Calculations on B on Si's site next to S on O's site in alpha-quartz SiO2 (P3221) (charge 0, spin 1/2, about C1 symmetry, nucleus: O with 2 Si at 1.61 to 1.62 Å, 2.93 Å from the atom with the most spin) with HSE06 yield an isotropic ¹⁷O hyperfine coupling a of -8.35 MHz, an axial ¹⁷O hyperfine coupling b (A∥ = a + 2b) of -4.74 MHz, a quadrupole coupling eQVzz/h of ¹⁷O of -5.01 MHz, a field-gradient asymmetry η of 0.19, a net spin on the atom (in its Voronoi cell) of 0.028 electrons and a net s spin on the atom (in its PAW sphere) of 0.001 electrons.
With HSE06 on r2SCAN geometries, we obtain for an O atom (bonded to 2 In, 1 Ga and 1 Zn at 1.87 to 2.18 Å) in amorphous In-Ga-Zn oxide (In:Ga:Zn = 10:1:1) (defect-free, quenched sample 5) (remark: such values missed their lab check; a learned potential made the glass) a quadrupole coupling C_Q of ¹⁷O of 3.30 MHz.
Calculations on a Hf atom (bonded to 6 O at 1.92 to 2.22 Å; 4.0 Å from the defect's centre; 1.7 Å into the monoclinic HfO2 from the interface) at interstitial H (charge +1; 0.5 Å into the amorphous SiO2 from the interface) in a stack of interface model of monoclinic HfO2(001) on a-SiO2 with PBEsol ΔSCF on HSE06 geometries (remark: atoms' shifts narrowly missed their lab check; one small model of the interface; the frozen core made Hf's shifts 21% too large in test molecules) yield a core-level Hf 4f binding-energy shift (relative to the same atom without the defect) of 0.29 eV, an initial-state part of the Hf 4f shift (relative to the same atom without the defect) of 0.30 eV and a final-state (screening) part of the Hf 4f shift (relative to the same atom without the defect) of -0.01 eV.
With HSE06 ΔSCF on r2SCAN+rVV10 geometries, we obtain for a Cl atom (in Cl4Si2; bonded to Si, and to Al of the surface; one of 2 alike) of reacted Si2Cl6 (split into Cl4Si2 (on Al and N) and 2 × Cl (on Al)) on bare (10-10) face of AlN (coverage 1.08 per nm²) (remark: its lab check passed, but had no case like this; other products may be lower) a core-level Cl 2p3/2 binding energy (from the vacuum level of the adsorbate-free surface, calibrated to one measured line) of 205.47 eV.
With RPBE, we obtain for platinum impurity at the (11-21)[1-100] symmetric tilt boundary in hexagonal close-packed ruthenium (one solute atom per 0.84 nm²) (remark: only its sign in r2SCAN was checked against measurements) a Rice-Wang change in the work of separation per solute atom (negative if embrittling) (solute at its most stable site on either fracture surface) of -0.76 eV.
Calculations on the gas-phase protolysis Sn(CH3)(OH)3 + H2O → Sn(OH)4 + CH4 with ωB97M-V//ωB97X-D3(BJ) (remark: this method missed its lab check on activation energies) yield an activation enthalpy at 298 K (from separated reactants, singlet path) of 126.8 kJ/mol.
With r2SCAN+rVV10 + harmonic transition-state theory on rescaled r2SCAN geometries and vibrations, we obtain for I migration by the interstitial mechanism in TiSi2 (Fddd) (at rest I takes a site of Si and pushes that atom out, with a the shortest axis and c the longest, in the fastest direction, along [001], under 1 bar of I2, as if the solution stayed dilute and no compound formed) (remark: not checked against measurements; the small cell strains the interstitial, raising its energy; the small cell strains the saddle, raising its energy; one saddle of the network is mostly a move of host atoms, with an assumed prefactor; one hop wasn't confirmed by a DFT saddle, so a barrier may be higher) a log10 of the permeability in atoms/(m s) (100 °C) of -86.2, a log10 of the permeability in atoms/(m s) (400 °C) of -40.1 and a log10 of the permeability in atoms/(m s) (800 °C) of -18.6.
Calculations on SiCl4(ads) on Si-terminated t-WSi2(112) (Cl precoverage = 8.0 nm⁻²) (1.24 nm² cell) with r2SCAN+rVV10//rev-vdW-DF2 (remark: the same calculation in rev-vdW-DF2 missed its lab check on clean surfaces; the surface itself rearranges; the layer has a lower arrangement that the search missed; may include a further rebuilding of the surface) yield an adsorption energy (negative if bound) of -0.36 eV and a change in adsorption energy from the clean surface (positive if weaker) of 0.07 eV.